| Crystal | System | Theory | Remark | Result |
|---|---|---|---|---|
| amorphous indium gallium zinc oxide with an atomic ratio of In:Ga:Zn = 1:1:2 | O atom (bonded to 1 In, 1 Ga and 2 Zn; 3.17 Å from the defect) at an O vacancy holding one H (charge -1; as H on metal; the missing O was bonded to 2 In and 2 Zn; nearest metals Zn at 1.9 Å, In at 2.1 Å, Zn at 2.7 Å, In at 3.0 Å and Ga at 3.2 Å) | LAK on r2SCAN geometries | such values missed their lab check; a learned potential made the glass; metals trap two of the electrons, and in HSE06 such forms are almost never as stable as charge +1 | ¹⁷O quadrupole coupling constant (C_Q) -3.86 MHz |
| amorphous In-Ga-O with In:Ga = 1:5 | O atom (bonded to 3 Ga; 2.45 Å from the defect) at interstitial H (charge -1; as H on metal; nearest metals Ga at 1.6 Å, Ga at 1.9 Å, Ga at 2.6 Å, Ga at 2.9 Å and Ga at 3.0 Å) | HSE06 on r2SCAN geometries | such values missed their lab check; a learned potential made the glass; usually not the lowest form at this charge | ¹⁷O quadrupole coupling constant (C_Q) 6.48 MHz |
| a-InGaZnO₄ (low density, 5.53 g/cc) | O atom (bonded to 2 In, 1 Ga and 1 Zn; 3.93 Å from the defect) at an O vacancy with one H 2.7 Å away (charge -1; as H on metal; the missing O was bonded to 2 In and 1 Zn; the metals nearest to the vacant site are Zn at 1.7 Å, In at 1.7 Å, In at 2.3 Å, Zn at 3.2 Å and In at 3.3 Å) | HSE06 on r2SCAN geometries | such values missed their lab check; a learned potential made the glass; metals trap two of the electrons, and in HSE06 such forms are almost never as stable as charge +1 | ¹⁷O quadrupole coupling constant (C_Q) 1.48 MHz |
| amorphous Ga-Zn oxide (Ga:Zn = 1:1) | O atom (bonded to 2 Ga and 1 Zn; 2.58 Å from the defect) at an O vacancy holding two H (charge 0; as two H on metals; the missing O was bonded to 2 Ga and 1 Zn; nearest metals Ga at 1.7 Å, Ga at 2.0 Å, Zn at 2.4 Å, Zn at 3.0 Å and Zn at 3.3 Å) | HSE06 on r2SCAN geometries | such values missed their lab check; a learned potential made the glass | ¹⁷O quadrupole coupling constant (C_Q) 4.61 MHz |
| amorphous indium gallium zinc oxide with an atomic ratio of In:Ga:Zn = 3:2:1 | O atom (bonded to 2 In, 1 Ga and 1 Zn; to 1 In, 1 Ga and 1 Zn without the defect; 3.47 Å from the defect) at interstitial H (charge +1; as a hydroxyl; nearest metals In at 2.5 Å, Zn at 2.5 Å, Zn at 2.8 Å, In at 2.9 Å and In at 3.0 Å) | LAK on r2SCAN geometries | such values missed their lab check; a learned potential made the glass | ¹⁷O quadrupole coupling constant (C_Q) 2.87 MHz |
| amorphous indium gallium zinc oxide with an atomic ratio of In:Ga:Zn = 3:1:1 | O atom (bonded to 2 In and 1 Zn; 2.31 Å from the defect) at an O vacancy holding one H (charge +1; as H on metal; the missing O was bonded to 2 In and 2 Zn; nearest metals Zn at 1.5 Å, In at 2.2 Å, In at 2.3 Å, Zn at 2.3 Å and Zn at 3.4 Å) | LAK on r2SCAN geometries | such values missed their lab check; a learned potential made the glass | ¹⁷O quadrupole coupling constant (C_Q) 4.69 MHz |
| amorphous Ga-Zn-O with Ga:Zn = 1:2 | O atom (bonded to 1 Ga and 2 Zn; 2.85 Å from the defect) at an O vacancy holding one H (charge -1; as H on metal; the missing O was bonded to 1 Ga and 3 Zn; nearest metals Ga at 1.8 Å, Zn at 2.1 Å, Zn at 2.2 Å, Zn at 2.8 Å and Zn at 3.2 Å) | HSE06 on r2SCAN geometries | such values missed their lab check; a learned potential made the glass; metals trap two of the electrons, and in HSE06 such forms are almost never as stable as charge +1 | ¹⁷O quadrupole coupling constant (C_Q) 5.91 MHz |
| amorphous Ga-Zn oxide (Ga:Zn = 1:5) | O atom (bonded to 2 Ga and 2 Zn at 1.84 to 2.48 Å), defect-free, quenched sample 3 | HSE06 on r2SCAN geometries | such values missed their lab check; a learned potential made the glass; the sign means little, as η is near 1 | ¹⁷O quadrupole coupling constant (C_Q) 4.17 MHz |
| amorphous indium gallium zinc oxide with an atomic ratio of In:Ga:Zn = 1:1:4 | O atom (bonded to 2 In and 2 Zn; 3.31 Å from the defect) at an O vacancy (charge 0; the missing O was bonded to 1 In and 2 Zn; nearest metals Zn at 1.6 Å, Zn at 1.7 Å, In at 1.8 Å, Zn at 2.8 Å and In at 3.0 Å) | HSE06 on r2SCAN geometries | such values missed their lab check; a learned potential made the glass | ¹⁷O quadrupole coupling constant (C_Q) -1.92 MHz |
| amorphous Ga-Zn-O with Ga:Zn = 2:1 | O atom (bonded to 1 Ga and 2 Zn; to 2 Ga and 2 Zn without the defect; 2.13 Å from the defect) at an O vacancy (charge 0; the missing O was bonded to 2 Ga and 2 Zn; nearest metals Zn at 2.1 Å, Ga at 2.2 Å, Ga at 2.2 Å, Zn at 2.3 Å and Ga at 3.5 Å) | LAK on r2SCAN geometries | such values missed their lab check; a learned potential made the glass; the sign means little, as η is near 1 | ¹⁷O quadrupole coupling constant (C_Q) 4.45 MHz |
| amorphous indium gallium zinc oxide with an atomic ratio of In:Ga:Zn = 2:3:1 | O atom (bonded to 3 Ga; 3.09 Å from the defect) at an O vacancy with one H 2.1 Å away (charge -1; as H on metal; the missing O was bonded to 1 In and 2 Ga; the metals nearest to the vacant site are Ga at 1.6 Å, Ga at 1.6 Å, In at 2.3 Å, Ga at 3.5 Å and Ga at 3.8 Å) | r2SCAN meta-GGA | such values missed their lab check; a learned potential made the glass; metals trap two of the electrons, and in HSE06 such forms are almost never as stable as charge +1 | ¹⁷O quadrupole coupling constant (C_Q) 5.60 MHz; electric-field-gradient (EFG) asymmetry η 0.13 |
| a-In₂O₃ | O atom (bonded to 4 In; 2.83 Å from the defect) at an O vacancy holding two H (charge +2; as one H on metal and a hydroxyl; the missing O was bonded to 4 In; nearest metals In at 2.0 Å, In at 2.3 Å, In at 2.4 Å, In at 2.9 Å and In at 4.0 Å) | LAK on r2SCAN geometries | such values missed their lab check; a learned potential made the glass | ¹⁷O quadrupole coupling constant (C_Q) -2.14 MHz |
| amorphous In-Ga-O with In:Ga = 1:1 | O atom (bonded to 1 In and 2 Ga; 2.31 Å from the defect) at an O vacancy (charge 0; the missing O was bonded to 2 In and 2 Ga; nearest metals Ga at 1.3 Å, In at 1.9 Å, In at 2.2 Å, Ga at 2.6 Å and Ga at 3.6 Å) | HSE06 on r2SCAN geometries | such values missed their lab check; a learned potential made the glass | ¹⁷O quadrupole coupling constant (C_Q) 5.62 MHz |
| a-Ga₂O₃ | O atom (bonded to 3 Ga; 3.62 Å from the defect) at an O vacancy with one H 2.5 Å away (charge -1; as H on metal; the missing O was bonded to 3 Ga; the metals nearest to the vacant site are Ga at 1.1 Å, Ga at 1.6 Å, Ga at 2.5 Å, Ga at 3.1 Å and Ga at 3.4 Å) | LAK on r2SCAN geometries | such values missed their lab check; a learned potential made the glass; metals trap two of the electrons | ¹⁷O quadrupole coupling constant (C_Q) 5.64 MHz |
| amorphous In-Zn-O with In:Zn = 2:1 | O atom (bonded to 4 In; 3.81 Å from the defect) at interstitial H (charge +1; as a hydroxyl; nearest metals Zn at 2.4 Å, Zn at 2.6 Å, In at 2.7 Å, In at 2.9 Å and In at 2.9 Å) | HSE06 on r2SCAN geometries | such values missed their lab check; a learned potential made the glass | ¹⁷O quadrupole coupling constant (C_Q) 3.02 MHz |
| amorphous indium gallium zinc oxide with an atomic ratio of In:Ga:Zn = 1:3:6 | O atom (bonded to 2 Ga and 1 Zn; 3.56 Å from the defect) at an O vacancy (charge +2; the missing O was bonded to 1 Ga and 3 Zn; nearest metals Ga at 2.0 Å, Zn at 2.1 Å, Zn at 2.7 Å, Zn at 2.8 Å and Ga at 3.4 Å) | LAK on r2SCAN geometries | such values missed their lab check; a learned potential made the glass | ¹⁷O quadrupole coupling constant (C_Q) 3.94 MHz |
| amorphous Ga-Zn-O with Ga:Zn = 5:1 | O atom (bonded to 2 Ga and 1 Zn; 3.63 Å from the defect) at an O vacancy holding one H (charge +1; as H on metal; the missing O was bonded to 2 Ga and 1 Zn; nearest metals Ga at 1.7 Å, Zn at 2.0 Å, Ga at 2.5 Å, Ga at 2.8 Å and Ga at 3.2 Å) | HSE06 on r2SCAN geometries | such values missed their lab check; a learned potential made the glass | ¹⁷O quadrupole coupling constant (C_Q) -4.48 MHz |
| amorphous In-Ga oxide (In:Ga = 1:2) | O atom (bonded to 1 In and 2 Ga at 1.85 to 2.11 Å) (the lower in coupling of 2 such), defect-free, quenched sample 5 | r2SCAN meta-GGA | such values missed their lab check; a learned potential made the glass | ¹⁷O quadrupole coupling constant (C_Q) 5.50 MHz; electric-field-gradient (EFG) asymmetry η 0.19 |
| amorphous indium gallium zinc oxide with an atomic ratio of In:Ga:Zn = 1:3:2 | O atom (bonded to 1 In, 1 Ga and 2 Zn; 3.27 Å from the defect) at an O vacancy holding two H (charge 0; as two H on metals; the missing O was bonded to 1 Ga and 3 Zn; nearest metals Zn at 1.7 Å, Zn at 2.0 Å, Ga at 2.3 Å, Zn at 2.9 Å and Ga at 3.2 Å) | HSE06 on r2SCAN geometries | such values missed their lab check; a learned potential made the glass | ¹⁷O quadrupole coupling constant (C_Q) 3.18 MHz |
| amorphous indium gallium zinc oxide with an atomic ratio of In:Ga:Zn = 3:1:2 | O atom (bonded to 3 In and 1 Zn; 3.00 Å from the defect) at interstitial H (charge +1; as a hydroxyl; nearest metals In at 2.5 Å, Ga at 2.5 Å, In at 2.6 Å, In at 2.7 Å and Zn at 2.8 Å) | HSE06 on r2SCAN geometries | such values missed their lab check; a learned potential made the glass | ¹⁷O quadrupole coupling constant (C_Q) -2.59 MHz |
| amorphous In-Zn-O with In:Zn = 1:5 | O atom (bonded to 2 In and 2 Zn; 2.95 Å from the defect) at an O vacancy holding one H (charge +1; as H on metal; the missing O was bonded to 2 In and 2 Zn; nearest metals Zn at 2.0 Å, Zn at 2.0 Å, In at 2.2 Å, In at 2.9 Å and Zn at 3.2 Å) | LAK on r2SCAN geometries | such values missed their lab check; a learned potential made the glass; the sign means little, as η is near 1 | ¹⁷O quadrupole coupling constant (C_Q) -2.41 MHz |
| amorphous indium gallium zinc oxide with an atomic ratio of In:Ga:Zn = 4:1:1 | O atom (neighbours Zn at 1.97 Å (which has 4 O), In at 2.10 Å (5 O), In at 2.10 Å (5 O), In at 2.38 Å (4 O); 2.32 Å from the defect) at an O vacancy holding two H (charge 0; as two H on metals; the missing O was bonded to 3 In; nearest metals In at 2.1 Å, In at 2.2 Å, In at 2.2 Å, In at 3.0 Å and In at 3.4 Å) | LAK on r2SCAN geometries | such values missed their lab check; a learned potential made the glass | ¹⁷O quadrupole coupling constant (C_Q) 3.04 MHz; electric-field-gradient (EFG) asymmetry η 0.59 |
| amorphous In-Ga-Zn oxide (In:Ga:Zn = 10:1:1) | O atom (bonded to 3 In and 1 Zn; 3.27 Å from the defect) at an O vacancy holding two H (charge +2; as one H on metal and a hydroxyl; the missing O was bonded to 2 Ga and 1 Zn; nearest metals Ga at 1.8 Å, Zn at 1.9 Å, Ga at 2.8 Å, Ga at 3.2 Å and In at 3.5 Å) | r2SCAN meta-GGA | such values missed their lab check; a learned potential made the glass | ¹⁷O quadrupole coupling constant (C_Q) 1.72 MHz; electric-field-gradient (EFG) asymmetry η 0.69 |
| amorphous indium gallium zinc oxide with an atomic ratio of In:Ga:Zn = 5:1:6 | O atom (bonded to 2 In and 2 Zn; 3.11 Å from the defect) at an O vacancy holding one H (charge +1; as H on metal; the missing O was bonded to 1 In and 2 Zn; nearest metals Zn at 1.9 Å, Zn at 2.0 Å, In at 2.3 Å, Zn at 2.8 Å and Zn at 3.1 Å) | HSE06 on r2SCAN geometries | such values missed their lab check; a learned potential made the glass; includes a lasting rearrangement of the glass | ¹⁷O quadrupole coupling constant (C_Q) 2.14 MHz |